Simulation summary

- stibnite Sb2S3 (Pnma), interstitial tungsten (W(i)): DD-RSH-CAM (remark: this charge state isn't settled) nearest-neighbour W–S distance, charge state +6 2.16 angstrom, nearest-neighbour W–S distance, charge state +5 2.17 angstrom, nearest-neighbour W–S distance, charge state +3 2.43 angstrom, nearest-neighbour W–S distance, charge state 0 2.13 angstrom, nearest-neighbour W–S distance, charge state -1 2.21 angstrom, nearest-neighbour W–S distance, charge state -2 2.30 angstrom